Within HSE06, wolframite-type GaTaO4 [P2/c, no. 13] is found to have a shortest bond length from Ta to its first coordination sphere of 1.897 Å and a longest Ta–X distance (X = first-shell neighbor) of 2.117 Å.
Nb2Ta [C2/m, no. 12] was studied in r2SCAN, where its shortest bond length from Ta to its first coordination sphere equals 2.868 Å and its longest Ta–X distance (X = first-shell neighbor) equals 2.873 Å.
Within r2SCAN, SrTa2O6 [C2/m, no. 12] is found to have a shortest bond length from Ta to its first coordination sphere of 1.818 Å and a longest Ta–X distance (X = first-shell neighbor) of 2.222 Å.
TaAu5 [C2/m, no. 12] was studied in r2SCAN, where its shortest bond length from Ta to its first coordination sphere equals 2.822 Å and its longest Ta–X distance (X = first-shell neighbor) equals 3.090 Å.
InTaO4 [C2/m, no. 12] was studied in r2SCAN, where its shortest bond length from Ta to its first coordination sphere equals 1.813 Å and its longest Ta–X distance (X = first-shell neighbor) equals 2.261 Å.